{"compound": "monoclinic As3Ge2Si", "space_group": "C2/m", "method": "G₀W₀@HSE06 with spin-orbit coupling", "inversion energy by G0W0 (negative if inverted) [eV]": 1.63, "margin of the class by G0W0 [eV]": 1.63}
{"compound": "monoclinic Ga2InTe3", "space_group": "C2/m", "method": "G₀W₀@HSE06 with spin-orbit coupling", "inversion energy by G0W0 (negative if inverted) [eV]": 1.88, "margin of the class by G0W0 [eV]": 1.88}
{"compound": "C15 HfMo2", "method": "G₀W₀@HSE06 with spin-orbit coupling", "inversion energy by G0W0 (negative if inverted) [eV]": -2.32, "margin of the class by G0W0 [eV]": 0.27}
{"compound": "rhombohedral Ge2La2Se", "space_group": "R-3m", "method": "G₀W₀@HSE06 with spin-orbit coupling", "inversion energy by G0W0 (negative if inverted) [eV]": -0.95, "margin of the class by G0W0 [eV]": 0.11}
{"compound": "tetragonal Ga2GeTe", "space_group": "I-42d", "method": "G₀W₀@HSE06 with spin-orbit coupling", "inversion energy by G0W0 (negative if inverted) [eV]": 1.21, "margin of the class by G0W0 [eV]": 1.21}
{"compound": "cubic As3BiGa4", "space_group": "P-43m", "method": "G₀W₀@HSE06 with spin-orbit coupling", "inversion energy by G0W0 (negative if inverted) [eV]": 0.15, "margin of the class by G0W0 [eV]": 0.15}
{"compound": "Ga8SbAs7", "space_group": "P-42m", "method": "G₀W₀@HSE06 with spin-orbit coupling", "inversion energy by G0W0 (negative if inverted) [eV]": 1.26, "margin of the class by G0W0 [eV]": 1.26}
{"compound": "cubic AgSc2Tl", "space_group": "Fm-3m", "method": "G₀W₀@HSE06 with spin-orbit coupling", "inversion energy by G0W0 (negative if inverted) [eV]": -0.39, "margin of the class by G0W0 [eV]": 0.06}